DFT-PBEsol run on MgNaRb2F6 (Fm-3m), Sc(Mg) defect, 1 in 4 finished: density of states within about 0.4 eV of the Fermi level = 1.287 states/eV per atom
HISS+SOC run on RhAuO2(10-10) surface (P63/mmc), 5.3 Å film (remark: doubtful: it includes the strain energy of another functional's geometry) finished: surface energy = 1.23 J/m2
rVV10 run on HMnCl3 (P-1), neutral V(Mn) defect, 30-atom cell, from the pure elements (remark: not the ground state) finished: defect formation energy = 1.98 eV
hybrid DFT (HSE06) run on NbTa8 (I4/mmm) finished: density of states within about 0.2 eV of the Fermi level = 1.108 states/eV per atom
hybrid DFT (HSE06) run on MoHfCN (P31m) finished: elastic constant C33 = 558.4 GPa, elastic constant C44 = 132.4 GPa, Poisson's ratio (Hill average) = 0.301
hybrid DFT (HSE06) run on hexagonal SnTi3, Pt(Sn) defect, 16.7% Pt (remark: doubtful: the average over energy may be far from the value at the Fermi level itself, and can even change the other way) finished: density of states within about 0.4 eV of the Fermi level = 0.681 states/eV per atom
DFT (r2SCAN) run on MgGeSn2O6 (R3), In(Sn) defect (site 1 of 2), 1 in 8 finished: lattice constant a = 5.402 Å, lattice constant c = 14.42 Å, mean distance from the doped site to its 6 nearest neighbours = 2.196 Å, change in volume per atom = -0.872 %
hybrid DFT (HSE06) run on AgAsO3 (R-3), neutral As(i) defect, 30-atom cell, from the pure elements (remark: doubtful: it includes the strain energy of another functional's geometry) finished: defect formation energy = 3.69 eV